| compound | system | theory | remark | energy relative to the start at s = 2.49 Å [meV per 5-atom cell] | energy relative to the start at s = 2.82 Å [meV per 5-atom cell] | energy relative to the start at s = 3.16 Å [meV per 5-atom cell] | energy relative to the start at s = 3.57 Å [meV per 5-atom cell] | energy relative to the start at s = 3.92 Å [meV per 5-atom cell] | energy relative to the start at s = 4.25 Å [meV per 5-atom cell] |
|---|---|---|---|---|---|---|---|---|---|
| α-In2Se3-type monolayer of AlGaS2Se with S-Al-Se-Ga-S stacking from the bottom | polar phase with the 4-coordinated metal on the bottom, coherent switching at fixed cell from the state with the 4-fold metal below and 6-fold above, s: path length over all atoms | r2SCAN+rVV10 | not checked against measurements | -83.3 | -130.2 | -175.7 | -238.1 | -291.1 | -328.5 |